Relaxed structures from a DFT study of gaseous GaMe3(thf); name: trimethyl(tetrahydrofuran)gallium

They can include metastable forms and fragments. An ion may have rearranged or come apart. Learned potentials proposed many of the starting structures.

The neutral form of GaMe3(thf) (7 C, 1 Ga, 17 H and 1 O atoms, singlet), relaxed in ωB97X-D3(BJ):
26
pbc="F F F"
Ga -0.635 0.236 1.409
C 1.16 1.077 1.625
H 1.243 1.528 2.629
H 1.344 1.888 0.9
H 1.984 0.349 1.537
C -0.948 -1.527 2.266
H -0.044 -2.157 2.304
H -1.287 -1.389 3.307
H -1.737 -2.093 1.742
C -2.194 1.42 1.078
H -1.94 2.311 0.481
H -2.606 1.782 2.036
H -3.006 0.882 0.563
C 1.685 -0.666 -1.775
C 0.715 0.141 -2.643
C -0.323 0.595 -1.623
O -0.358 -0.45 -0.621
C 0.733 -1.378 -0.825
H 2.348 0.008 -1.21
H 2.308 -1.367 -2.349
H 0.253 -0.506 -3.406
H 1.189 0.989 -3.157
H -1.338 0.709 -2.028
H -0.029 1.535 -1.131
H 1.168 -1.615 0.156
H 0.319 -2.301 -1.265

The cation of GaMe3(thf) (7 C, 1 Ga, 17 H and 1 O atoms, charge +1, doublet), relaxed in ωB97X-D3(BJ):
26
pbc="F F F"
Ga -0.819 0.128 1.295
C 1.091 1.313 2.171
H 0.673 1.478 3.17
H 1.099 2.155 1.473
H 1.847 0.529 2.057
C -0.59 -1.542 2.257
H 0.449 -1.901 2.231
H -0.888 -1.418 3.308
H -1.235 -2.315 1.809
C -2.006 1.647 1.064
H -1.52 2.475 0.529
H -2.344 2.016 2.043
H -2.897 1.338 0.492
C 1.373 -1.024 -2.212
C 0.262 -0.169 -2.83
C -0.189 0.688 -1.661
O 0.002 -0.179 -0.49
C 0.82 -1.349 -0.834
H 2.307 -0.446 -2.127
H 1.588 -1.934 -2.789
H -0.567 -0.802 -3.185
H 0.608 0.443 -3.674
H -1.246 0.983 -1.69
H 0.441 1.579 -1.519
H 1.584 -1.465 -0.054
H 0.157 -2.227 -0.835

The anion of GaMe3(thf) (7 C, 1 Ga, 17 H and 1 O atoms, charge -1, doublet), relaxed in ωB97X-D3(BJ):
26
pbc="F F F"
Ga 0.308 0.9 1.885
C 0.46 1.229 3.887
H -0.489 0.944 4.384
H 0.654 2.292 4.118
H 1.269 0.632 4.343
C -0.052 -1.083 1.554
H 0.801 -1.719 1.85
H -0.925 -1.39 2.164
H -0.293 -1.309 0.502
C -1.228 2.009 1.124
H -1.114 3.078 1.376
H -2.182 1.66 1.567
H -1.326 1.932 0.027
C 1.368 -0.961 -2.008
C 0.576 0.364 -2.058
C -0.852 -0.094 -2.365
O -0.71 -1.31 -3.103
C 0.339 -2.019 -2.448
H 1.745 -1.16 -0.994
H 2.232 -0.937 -2.692
H 0.95 1.015 -2.865
H 0.644 0.919 -1.11
H -1.43 0.61 -2.983
H -1.411 -0.283 -1.429
H -0.067 -2.555 -1.569
H 0.735 -2.762 -3.158

The neutral form of GaMe2(thf) (6 C, 1 Ga, 14 H and 1 O atoms, doublet), relaxed in ωB97X-D3(BJ):
22
pbc="F F F"
Ga -0.063 -0.196 -2.007
C 1.7 -0.882 -1.335
H 2.115 -0.22 -0.555
H 1.653 -1.909 -0.94
H 2.414 -0.889 -2.176
C -0.214 1.773 -2.33
H 0.431 2.35 -1.644
H 0.115 1.998 -3.358
H -1.25 2.135 -2.231
C 0.092 0.424 1.82
C 0.033 -1.121 1.786
C -1.024 -1.434 0.716
O -1.158 -0.231 -0.059
C -1.032 0.853 0.875
H -0.05 0.835 2.83
H 1.061 0.784 1.445
H -0.253 -1.551 2.758
H 1.009 -1.543 1.508
H -2.006 -1.664 1.165
H -0.749 -2.242 0.025
H -0.83 1.766 0.303
H -1.994 0.964 1.406

The cation of GaMe2(thf) (6 C, 1 Ga, 14 H and 1 O atoms, charge +1, singlet), relaxed in ωB97X-D3(BJ):
22
pbc="F F F"
Ga 0.412 -1.772 0.116
C -0.889 -2.533 1.316
H -0.921 -1.974 2.264
H -1.892 -2.494 0.861
H -0.65 -3.583 1.534
C 1.946 -2.025 -1.022
H 2.19 -3.093 -1.111
H 1.754 -1.622 -2.028
H 2.823 -1.505 -0.604
C -1.258 2.157 0.049
C 0.19 2.465 -0.343
C 0.699 1.121 -0.834
O -0.034 0.14 -0.011
C -1.146 0.793 0.708
H -1.686 2.902 0.733
H -1.901 2.103 -0.843
H 0.77 2.8 0.531
H 0.271 3.236 -1.121
H 1.772 0.95 -0.677
H 0.439 0.924 -1.885
H -0.858 0.854 1.768
H -2.032 0.156 0.597

The anion of GaMe2(thf) (6 C, 1 Ga, 14 H and 1 O atoms, charge -1, singlet), relaxed in ωB97X-D3(BJ):
22
pbc="F F F"
Ga -0.513 0.55 -2.059
C -2.109 1.495 -1.08
H -2.926 1.537 -1.832
H -2.506 0.935 -0.211
H -1.902 2.535 -0.766
C -1.348 -1.371 -1.975
H -1.853 -1.609 -1.017
H -0.643 -2.188 -2.217
H -2.134 -1.376 -2.76
C 0.936 1.002 1.305
C 0.203 -0.359 1.363
C 1.261 -1.348 0.859
O 2.515 -0.763 1.209
C 2.367 0.62 0.886
H 0.924 1.501 2.287
H 0.477 1.68 0.569
H -0.09 -0.603 2.396
H -0.701 -0.376 0.739
H 1.189 -1.462 -0.239
H 1.208 -2.343 1.327
H 3.155 1.176 1.42
H 2.491 0.765 -0.203
